Calculated properties

We ran r2SCAN on Ga$_2$Ni$_2$YCa (space group P4mm) and found that its net moment is 0.00 μB per atom.
We ran r2SCAN on AlGaCu$_2$Se$_2$S$_2$ (space group C2) and found that its density is 4.62 g/cm³, its energy above competing phases is 30 meV/atom and its cohesive energy is 3.89 eV/atom.
When CuPt$_6$Ni$_2$Ti$_3$ (space group P4/mmm) is calculated with r2SCAN, the bulk modulus is 235 GPa.
When MgBaSbF (space group P4/nmm) is calculated with r2SCAN+rVV10, the shear modulus is 27 GPa and the Young's modulus is 67 GPa.
We ran r2SCAN+rVV10 on AlGaTe$_2$ (space group P$\bar{1}$) and found that its density is 4.71 g/cm³, its energy above competing phases is -5 meV/atom and its cohesive energy is 3.39 eV/atom.
We ran r2SCAN on the (11$\bar{1}$) facet of ZrHf$_3$O (space group Cm) and found that its surface energy is 2.07 J/m².
We ran r2SCAN on a dilute I solute in hcp zirconium and found that its heat of solution of I on Zr's site is 0.69 eV, its heat of solution of I on Zr's site at saturation is 2.25 eV, its change of volume by one atom of I on Zr's site is -1.6 Å³ and its binding energy of I on Zr's site with a vacancy is 0.59 eV.
We ran r2SCAN on the (11-1) surface of BaTi5O11 (space group P21/c) and found that its surface energy is 0.93 J/m².
When In$_2$ZnSiN$_4$ (space group Pmn2$_1$) is calculated with r2SCAN, the calculated band gap is 1.53 eV.
We ran r2SCAN on AlAuLi$_2$ (space group F$\bar{4}$3m) and found that its bulk modulus is 71 GPa.
When Mg$_2$Cu$_3$SbO$_6$ (space group C2/m) is calculated with the study of doping limits (r2SCAN, against HSE06's band edges), the p-type doping limit above the valence-band top is -0.91 eV.
When Pb substituting for Bi (Pb$_{Bi}$) in Bi$_3$O$_4$I (space group P4/mmm) is calculated with the study of a defect (r2SCAN+rVV10, against HSE06's band edges, with one trapped carrier's self-interaction removed), the defect's formation energy in mid-gap, under the growth that favours it is 1.34 eV.
When Ir$_3$Ru$_3$V (space group P6$_3$/m) is calculated with r2SCAN, the root-mean-square Fermi velocity is 4.47 10⁵ m/s, the plasma frequency along a is 4.38 eV, the plasma frequency along b is 4.38 eV and the plasma frequency along c is 4.22 eV.
We ran the study of adsorption in HSE06 (starting from r2SCAN's structures) on the (010) surface of Sc2PtAs (space group Cmcm) and found that its adsorption energy of O by HSE06 is 0.18 eV.
We ran HSE06 on NiSr$_2$SbO$_6$ (space group I4/m) and found that its calculated least direct gap is 2.02 eV.
We ran r2SCAN on PbGd8O13 (space group P21/m) and found that its energy of formation is -3.45 eV per atom.
When the (10-14) surface of Sn2PBr (space group R-3m) is calculated with r2SCAN+rVV10, the surface energy is 0.31 J/m².
We ran r2SCAN on Nb2Si3Te (space group P4mm) and found that its bulk modulus is 141 GPa.
When Zn$_3$B$_7$As$_2$N$_7$ (space group P3) is calculated with HSE06, the calculated band gap is 3.51 eV.
We ran r2SCAN+U on Sc$_4$Ni$_5$Mg$_{10}$O$_{21}$ (space group C2/m) and found that its largest atomic moment is 1.68 μB, its magnetisation is 0.00 T and its lead of parallel spins over the best other order is -35 meV per magnetic atom.
When Ba7Hf8S23 (space group Pc) is calculated with r2SCAN+rVV10, the volume is 24.6 Å³ per atom.
We ran HSE06 on HgCaK$_2$F$_6$ (space group R3) and found that its calculated least direct gap is 5.24 eV and its calculated band gap with spin-orbit coupling is 5.11 eV.
We ran r2SCAN+rVV10, for its lowest face on Ta49As6Se17 (space group Pmm2) and found that its surface energy is 0.36 J/m² and its work function is 3.88 eV.
When the (20$\bar{1}$) facet of Mg$_4$Ca$_5$N$_6$ (space group C2/m) is calculated with r2SCAN, the surface energy is 0.99 J/m².
We ran r2SCAN on a (11-21) slab of neodymium cobalt silicide NdCo3Si2 (space group #191) (different surface termination, without spin polarization) and found that its surface energy is 1.94 J/m².
We ran r2SCAN on Hf$_2$LaSrN$_4$ (space group R$\bar{3}$m) and found that its density is 9.29 g/cm³, its cohesive energy is 6.39 eV/atom and its states at Fermi level is 0.142 per eV per atom.
When the (110) surface of chalcopyrite ZnSiP2 (space group I-42d) (slab: large) is calculated with the study of adsorption in HSE06 (starting from r2SCAN's structures), the adsorption energy of H by HSE06 is -0.07 eV.
We ran r2SCAN on the (10-17) surface of SnGeTeS (space group R3m) and found that its surface energy is 0.20 J/m².
We ran r2SCAN+U on MoPtO$_4$ (space group P2$_1$/c) and found that its calculated band gap is 1.86 eV.
We ran r2SCAN on Al$_3$Nb$_2$ZrMg (space group P$\bar{6}$m2) and found that its net moment is 0.00 μB per atom.
We ran r2SCAN+rVV10 on OsSbTe (space group P2$_1$/c) and found that its energy of formation is -0.14 eV per atom.
When Al$_8$Co$_4$Zr$_3$ (space group Fm$\bar{3}$m) is calculated with r2SCAN, the bulk modulus is 144 GPa.